First-principles data

HSE06 predicts that tetragonal ordered InAs$_{0.5}$P$_{0.5}$ (space group P4/nmm) has a calculated bandgap energy of 0.0 eV.

Hartree-Fock gives rhombohedral GeSeSnTe (space group R3m) a calculated bandgap energy of 3.8 eV.

HSE06 gives tetragonal HfIn$_2$Pt$_{12}$Zr (space group I4/mmm) (+4.5% biaxial strain in the (110) plane, other dimensions held) a calculated bandgap energy of 0.0 eV.

HSEsol predicts that monoclinic CaCoS$_6$Sr$_2$ (space group P2$_1$/c) (spins ferromagnetic) has a calculated bandgap energy of 0.0 eV.